Computed values

Within LDA, a sheet of Hf4ZrS4Se6 in Cm (2 layers) is found to have an electron affinity of 5.42 eV.